Calculated properties

Hg0.125Zn0.8125Mg0.0625Te–Ga0.25Al0.75Sb heterointerface, pseudomorphic on GaSb(110) by HSE06 with spin–orbit coupling -> hole barrier from the first layer into the second -0.434 eV, computed first layer's gap 1.62 eV, computed second layer's gap 1.34 eV
cubic KI(100)/orthorhombic ScAlN2(010) [wurtzite (10-10)] heterojunction by r²SCAN+rVV10 with HSE06 band edges -> valence offset (film less substrate) -1.78 eV, conduction offset (film less substrate) -1.28 eV